Computed values

When a Si atom (in C3H9Si; bonded to 3 C, and to O of the surface) of the adsorbed product of the step O-H* + SiMe3(NMe2) → O-SiMe3* + HNMe2 on dried amorphous SiO2, with strained, exposed Si and 1.4 free OH per nm² (coverage 0.69 per nm²) is calculated with PBEsol ΔSCF on r2SCAN+rVV10 geometries (remark: its lab check passed, but had no case like this; one small patch, and a learned potential made the glass; the surface is metastable, as it has a lower form; the product may have lower forms), the Si 2p3/2 core-level binding energy (CLBE, from the surface's pre-adsorption vacuum level, aligned to one measured peak) is 106.27 eV and the Si 2p3/2 chemical shift referenced to the substrate's own Si 2p3/2 line is -2.30 eV. We ran PBEsol on NbRuP (space group Pnma, No. 62) (r2SCAN cell and atomic positions, with c > a > b) and found that its average carrier speed at the Fermi level is 2.99 ×10⁵ m/s. We ran ωB97M-V//PBE0-D3(BJ) on the gas-phase reaction MoBr4 + NH3 → MoBr3(NH2) + HBr (remark: not checked against measurements; the barrier from the reactants' complex may be much higher) and found that its one-step barrier height in enthalpy at 298 K with respect to the free reactants is 62.0 kJ mol⁻¹, its activation Gibbs energy ΔG‡ at 298 K and 1 bar for a single step, with separated reactants as the zero of energy is 101 kJ mol⁻¹, its activation Gibbs energy ΔG‡ at 500 K and 1 bar for a single step, with separated reactants as the zero of energy is 128 kJ mol⁻¹ and its activation Gibbs energy ΔG‡ at 700 K and 1 bar for a single step, with separated reactants as the zero of energy is 153 kJ mol⁻¹. We ran r2SCAN+rVV10 on rutile TiO2 with 1 Ga for Ti and 1 interstitial H in 16 formula units (lowest arrangement found, stress-free, space group P1) (remark: not checked against measurements; the rutile cell can't hold a distortion that may lower it) and found that its ⟨Ti–X⟩ bond length is 1.950 Å, its d$_{min}$ of Ti bonds is 1.815 Å, its effective coordination number (ECN) of titanium is 5.9, its Δr$_{max}$(Ti) from the ideal site is 0.19 Å, its ⟨Ga–X⟩ bond length is 1.975 Å and its d$_{min}$ of Ga bonds is 1.947 Å. When low-density a-InGaZnO$_{4}$ containing one V_O, ρ = 5.53 g cm⁻³ (sample #2, 168 atoms) is calculated with HISS (remark: a learned potential made the glass; not checked against measurements), the E$_{CBM}$ − ε(+2/0), each charge state in its own ground-state site is 0.18 eV. We ran HSE06 on a Cd-for-Al substitution in zinc-blende AlAs (space group F$\bar{4}$3m, No. 216) (remark: a further charge may be stable; not checked against measurements) and found that its q$_{max}$ (stable charge states) is 0.00 e and its lowest thermodynamically stable charge state is -1 e. We ran ωB97M-V//ωB97X-D3(BJ) on the gas-phase dissociative ionization e⁻ + MoCpCl → MoCp + Cl⁺ + 2 e⁻ (remark: not checked against measurements) and found that its thermochemical threshold E$_{th}$(0 K) is 18.29 eV. When boron-doped wurtzite AlN (16.7% of cation sites) with dopants only in alternate basal planes (Al$_{40}$B$_{8}$N$_{48}$ cell at its equilibrium lattice parameters) is calculated with HSE06, the static dielectric constant perpendicular to c at fixed strain is 8.73 and the clamped static relative permittivity along the c axis is 9.46. When a surface W atom (bonded to 10 W, and to O of the adsorbate; 0.1 Å above the adsorbate-free surface's top heavy atom; one of 2 alike) beside the adsorbed product of the step MoO2Cl* → MoO2* + Cl* (earlier: MoO2Cl2 dissociates at its bond to Cl) on adsorbate-free W(110) (surface concentration Γ = 0.88 nm⁻²) is calculated with r2SCAN on r2SCAN+rVV10 geometries (remark: the product may have lower forms), the Bader atomic charge q(W) in the electronic ground state is 0.29 e, the final-state Bader charge of W, including the core-hole charge is -0.28 e and the initial-state W 4f7/2 CLS range over like atoms (max − min) is 0.23 eV. When the reaction CHO2* + H2O → HCOOH + OH* at a full inhibitor layer of HCOOH (bound by HCOOH → CHO2* + ½ H2; 7.6 per nm²) on clean ruthenium (0001) surface (1.57 nm² of surface per supercell) is calculated with optB88-vdW//r2SCAN+rVV10 (remark: r2SCAN+rVV10 missed its lab check on layers' densities and losses; other bonds change too), the reaction energy from the separated reactants to the adsorbed products is -0.15 eV, the reaction energy between isolated reactants and isolated products is 0.75 eV and the desorption energy E$_{des}$ of the gas-phase product is 0.90 eV. When a T-phase (P42/nmc) HfO$_{2}$ (110) film with 6 layers of metal ions and vacuum on both sides (symmetry-constrained bare 1×2 slab, indexed to a 3.6 × 3.6 × 5.2 Å cell) is calculated with one-shot HSE06 on r2SCAN+rVV10 orbitals and geometries (remark: not checked against measurements; keeps its phase only while its symmetry is held; the k-mesh can miss a band edge), the VBM depth below the mean vacuum level of the two faces is 8.87 eV, the E$_{vac}$ − E$_{CBM}$ averaged over both faces is 3.43 eV and the calculated energy band gap (counting any surface states) is 5.44 eV. We ran scalar-relativistic LDA on a two-atom system of uncharged Ne and Lu in free space (lowest-energy state found, with respect to the isolated atoms) (remark: not checked against measurements) and found that its two-body interaction energy at 0.6 Å separation is 559.5 eV, its two-body interaction energy at 0.7 Å separation is 314.6 eV, its two-body interaction energy at 0.8 Å separation is 184.8 eV, its two-body interaction energy at 0.9 Å separation is 114.4 eV, its two-body interaction energy at 1 Å separation is 73.00 eV and its two-body interaction energy at 1.1 Å separation is 47.31 eV. When a free-standing (001) film of 8 cation layers cut from anatase (I41/amd) TiO2 (bare) is calculated with HSE06 on r2SCAN+rVV10 geometries (remark: not checked against measurements), the E$_{surf}$ (mean of both faces) is 1.09 J/m² and the magnitude of the vacuum potential step across the slab is 0.00 eV. When a B-for-C substitution in 4H-SiC (space group P6$_{3}$mc, No. 186) (at the k site of C, total magnetic moment 1 μ_B for q = 0 and 0 μ_B for q = -1) is calculated with r2SCAN (remark: such energies were too low in their lab check), the photon energy of vertical emission on electron capture at charge 0, if radiative is 1.94 eV, the vertical photoionisation energy for electron release from charge state -1 is 2.45 eV, the vertical optical emission energy, defect to valence band, charge -1 before capture is 0.15 eV and the vertical valence-band-to-defect transition energy, initial charge 0 is 0.67 eV. When CHNH(ads) → CH(ads) + NH(ads) on Cu(111) is calculated with optB88-vdW//rev-vdW-DF2 (remark: not checked against measurements), the reaction energy E$_{rxn}$, non-interacting separate adsorbates is 0.81 eV. We ran r2SCAN on F_i in a-In-Ga-O (In:Ga = 2:1) (site where it relaxes to a fluoride ion in the -1 charge state, F coordinated to Ga (1.98 Å) and In (2.30 Å), Fermi level at the CBM, relative to ½F$_{2}$) (remark: a learned potential made the glass; not checked against measurements; one site in one model) and found that its formation energy in charge state -1 is -2.89 eV.